First-principles data

K4Ba4Hg4BiSb3 [P-43m]; SevenNet-l3i5 (machine-learned potential); polycrystalline shear wave velocity 1.035 km s⁻¹; θ_D^el 102.7 K
V4Fe3CoPt2Ni6 [C2]; MACE-MPA-0 (machine-learned potential); polycrystalline shear wave velocity 3.023 km s⁻¹; θ_D^el 436.4 K
PdPtSi2 [Pmn21]; HSE06; polycrystalline shear wave velocity 2.806 km s⁻¹; θ_D^el 380.8 K
CaIrAlGa5 [P4mm]; SevenNet-0 (machine-learned potential); polycrystalline shear wave velocity 1.302 km s⁻¹; θ_D^el 164.0 K
MgAgInSeS2 [Cm]; PBEsol; polycrystalline shear wave velocity 1.851 km s⁻¹; θ_D^el 214.0 K
BaSrCu2O3 [P-1]; MACE-MPA-0+D3(BJ) (machine-learned potential); polycrystalline shear wave velocity 1.919 km s⁻¹; θ_D^el 237.6 K
BaSrCuSi2O7 [P21]; HSE06; polycrystalline shear wave velocity 3.213 km s⁻¹; θ_D^el 436.8 K
Pd10ZnCuBi2 [I4/mmm]; PET-OMat-S (machine-learned potential); polycrystalline shear wave velocity 1.885 km s⁻¹; θ_D^el 243.6 K
CrMoPt6 [P-6m2]; PBEsol; polycrystalline shear wave velocity 2.235 km s⁻¹; θ_D^el 305.0 K
VNi6Ge6 [P6/mmm]; PBEsol; polycrystalline shear wave velocity 3.053 km s⁻¹; θ_D^el 435.3 K
Si5Ge2CSn2 [Cm]; GFN1-xTB (tight binding); polycrystalline shear wave velocity 2.930 km s⁻¹; θ_D^el 353.0 K
Al2Ga4P5As [P1]; HSE06; polycrystalline shear wave velocity 3.778 km s⁻¹; θ_D^el 453.4 K
Ba3MnSb2O6 [P-3m1]; PBEsol; polycrystalline shear wave velocity 2.624 km s⁻¹; θ_D^el 339.2 K
Li3MgRh4Zn4 [Cm]; PET-MAD-S 1.6 (machine-learned potential); polycrystalline shear wave velocity 2.316 km s⁻¹; θ_D^el 325.4 K
IrRh3Al12 [Imm2]; PET-MAD-S 1.6 (machine-learned potential); polycrystalline shear wave velocity 3.205 km s⁻¹; θ_D^el 430.3 K
ZnHgSSe [Cc]; PBEsol; polycrystalline shear wave velocity 1.834 km s⁻¹; θ_D^el 213.6 K
MgZn2Cd3S2Se4 [Cm]; PET-OMAD-S (machine-learned potential); polycrystalline shear wave velocity 1.952 km s⁻¹; θ_D^el 224.7 K
ordered MgCu2Si0.5Ge0.5S3Se [Cm]; SevenNet-0 (machine-learned potential); polycrystalline shear wave velocity 2.297 km s⁻¹; θ_D^el 283.0 K
Ca4ZnCdN4 [Cmmm]; vdW-DF-C09; polycrystalline shear wave velocity 3.498 km s⁻¹; θ_D^el 457.8 K
Sc2V2As3PO16 [Cm]; PET-OMat-S (machine-learned potential); polycrystalline shear wave velocity 3.615 km s⁻¹; θ_D^el 514.9 K
Hf2ZrNi4Ge2Si2 [Imm2]; PET-OMat-S (machine-learned potential); polycrystalline shear wave velocity 3.107 km s⁻¹; θ_D^el 421.2 K
CoPt2O6 [P-31m]; PBEsol; polycrystalline shear wave velocity 2.589 km s⁻¹; θ_D^el 397.3 K
Li2CdSiTe2Se2 [C2]; PET-OMAD-S (machine-learned potential); polycrystalline shear wave velocity 1.484 km s⁻¹; θ_D^el 167.0 K
K3Rb2AuO2Te [P-4m2]; MACE-MPA-0 (machine-learned potential); polycrystalline shear wave velocity 1.795 km s⁻¹; θ_D^el 187.1 K